Calculated properties

crystal & symmetry & functional & result \\
\hline
BrClI & P1 & r²SCAN+rVV10 & electron band mass 7.60 mₑ \\
CaHfMg14 & P4/mmm & r²SCAN & interband imaginary permittivity ε″ at 3 eV 6.3; interband imaginary permittivity ε″ at 5 eV 1.4 \\
C10H10Cl2N2OS & P-1 & r²SCAN+rVV10 & 2p-projected electron count per C site in the occupied bands 2.7; C 2p-band center vs. VBM (occupied states) -5.39 eV; 1s-projected electron count per H site in the occupied bands 0.6; H 1s-band center vs. VBM (occupied states) -6.32 eV; 2p-projected electron count per O site in the occupied bands 4.6; O 2p-band center vs. VBM (occupied states) -4.07 eV \\
Ca2AlSi & P21/m & r²SCAN & ħω_p 2.50 eV; RMS Fermi velocity 3.97 ×10⁵ m/s; interconnect figure of merit ρλ 33.2 ×10⁻¹⁶ Ω m²; ħω_p,min 1.79 eV; highest plasma frequency ωp in any direction 2.94 eV; product of bulk resistivity and mean free path (ρ0λ) along the optimal axis 26.7 ×10⁻¹⁶ Ω m² \\